First-principles data

## GdNpPO (Pmc2₁)
DFT-r2SCAN results
shortest Gd–O bond length: 2.30 Å
shortest Np–O bond length: 2.35 Å
shortest Gd–P bond length: 2.72 Å